Crystal  Case  Theory  Remark  Result
the reaction Ru(tmm)* → Ru* + tmm* on Al/Ru-terminated RuAl(110)  tmm: trimethylenemethane  harmonic transition-state theory on RPBE//rev-vdW-DF2  -  log10 of the forward rate constant in s⁻¹ (200 °C) 3.1; log10 of the forward rate constant in s⁻¹ (300 °C) 4.8; log10 of the forward rate constant in s⁻¹ (400 °C) 6.0; log10 of the backward rate constant in s⁻¹ (300 °C, per site at unit coverages) 8.4
the reaction CH2CHCHCH* + O* → CH2CHCCH* + OH* on Ir(100)  -  harmonic transition-state theory on rev-vdW-DF2  this method missed its lab check on barriers  log10 of the forward rate constant in s⁻¹ (200 °C, per site at unit coverages) 0.7; log10 of the forward rate constant in s⁻¹ (300 °C, per site at unit coverages) 2.9; log10 of the forward rate constant in s⁻¹ (400 °C, per site at unit coverages) 4.4; log10 of the backward rate constant in s⁻¹ (300 °C, per site at unit coverages) -0.6
reaction Ru(EtCp)(dmpd)* → Ru(CH3C(CH)CHC(CH2)CH3)(EtCp)* + H* on Ru(10-15) precovered with 11.8 H per nm²  1.69 nm² cell, dmpd: 2,4-dimethylpentadienyl  harmonic transition-state theory on rev-vdW-DF2  this method missed its lab check on clean surfaces' barriers; may be too fast, as any rise to the separated fragments isn't counted  log10 of the forward rate constant in s⁻¹ (200 °C) 13.0; log10 of the forward rate constant in s⁻¹ (300 °C) 13.1; log10 of the forward rate constant in s⁻¹ (400 °C) 13.1; log10 of the reaction probability per collision from the gas (300 °C, if the layer doesn't block it) 0.0
reaction MoCp(CO)2(NO)* → Mo(CO)2(NO)* + (Cp)* on Mo(110) precovered with 4.6 NH per nm²  slab area 1.75 × 10⁻¹⁴ cm² per cell  harmonic transition-state theory on optB88-vdW//rev-vdW-DF2  the same calculation in rev-vdW-DF2 missed its lab check on clean surfaces' barriers; an adsorbed state may be short-lived; the barrier may be far too high, as the path may not begin at the reactant's lowest pose; DFT didn't follow the whole path; may be too fast, as any rise to the separated fragments isn't counted  log10 of the forward rate constant in s⁻¹ (200 °C) -12.9; log10 of the forward rate constant in s⁻¹ (300 °C) -8.3; log10 of the forward rate constant in s⁻¹ (400 °C) -5.0
CH3CH2I* dissociation to CH2CH2I* + H* on PF3/Rh(111) with 3.0 PF3 species/nm²  slab area 1.01 × 10⁻¹⁴ cm² per cell  harmonic transition-state theory on rev-vdW-DF2  this method missed its lab check on clean surfaces' barriers; further bonds break past the saddle  log10 of the forward rate constant in s⁻¹ (200 °C) 4.6; log10 of the forward rate constant in s⁻¹ (300 °C) 6.0; log10 of the forward rate constant in s⁻¹ (400 °C) 6.9
reaction Cu(Me-amd)* → Cu(CH3NC(CH3)NCH2)* + H* on Al-terminated θ-CuAl2(001) precovered with 21.9 Cu per nm²  1.46 nm² cell, Me-amd: N,N'-dimethylacetamidinate  harmonic transition-state theory on r2SCAN+rVV10//rev-vdW-DF2  the same calculation in rev-vdW-DF2 missed its lab check on clean surfaces' barriers; the surface itself rearranges; the layer rearranges into a lower form than its reference; an adsorbed state may be short-lived; the layer has a lower arrangement that the search missed; counts from the reactant's rearranged layer; the top may be too high, as its layer is in a higher form than the reactant's; the layer is metastable; may be too fast, as any rise to the separated fragments isn't counted  log10 of the forward rate constant in s⁻¹ (200 °C) 2.2; log10 of the forward rate constant in s⁻¹ (300 °C) 4.0; log10 of the forward rate constant in s⁻¹ (400 °C) 5.3
reaction Ni(tmeda)Cl2* → Ni(tmeda)Cl* + Cl* on Al-terminated NiAl(100)  tmeda: tetramethylethylenediamine  harmonic transition-state theory on r2SCAN+rVV10//rev-vdW-DF2  the same calculation in rev-vdW-DF2 missed its lab check on barriers; may be bound too weakly, as this method favours another spin; it probably has a faster way to split  log10 of the forward rate constant in s⁻¹ (200 °C) 10.9; log10 of the forward rate constant in s⁻¹ (300 °C) 11.2; log10 of the forward rate constant in s⁻¹ (400 °C) 11.4; log10 of the backward rate constant in s⁻¹ (300 °C, per site at unit coverages) 8.7; log10 of the reaction probability per collision from the gas (300 °C) 0.0
reaction CoCp(CO)2* → CoCp(CO)* + CO* on Si-terminated CoSi2(111) precovered with 16.1 Si per nm²  slab area 1.49 × 10⁻¹⁴ cm² per cell  harmonic transition-state theory on rev-vdW-DF2  this method missed its lab check on clean surfaces' barriers; may be too fast, as any rise to the separated fragments isn't counted  log10 of the forward rate constant in s⁻¹ (200 °C) 4.6; log10 of the forward rate constant in s⁻¹ (300 °C) 6.2; log10 of the forward rate constant in s⁻¹ (400 °C) 7.3; log10 of the reaction probability per collision from the gas (300 °C) -4.8